First-principles data

rhombohedral InGa6P7 (R3m, rhombohedral), at 2 gigapascals / TASK / calculated smallest direct gap: 2.099 eV
tetragonal BaEu4Ca (P4/mmm, tetragonal) / GGA-PBEsol (remark: without LO-TO splitting) / highest zone-center phonon frequency: 127 cm⁻¹
tetragonal Zn4AuCu (P4/mmm, tetragonal), fixed Pd4AuCu cell / vdW-DF2 / density of states within about 0.2 eV of the Fermi level: 0.238 states/eV per atom
tetragonal Au2AgAl (P4/mmm, tetragonal) / HISS / volume: 16.7 Å³ per atom
rhombohedral ZrFe4Co (R3m, rhombohedral) / MACE-MPA-0 (machine-learned potential) / bulk modulus: 164 GPa
monoclinic BeHgZn3S3Te2 (Cm, monoclinic) / r²SCAN / formation energy: -0.63 eV per atom
monoclinic NaAlTe2 (C2, monoclinic) / PET-OMat-S (machine-learned potential) / volume: 47.1 Å³ per atom
LiO (P42/mnm), at 12 GPa / r²SCAN+D3(BJ)-ATM / lowest optical phonon at the zone centre (negative if imaginary): -108.3 cm⁻¹ / mean electronic relative permittivity: 2.688 / long-wavelength refractive index (mean over directions): 1.639 / birefringence (extraordinary less ordinary index): -0.171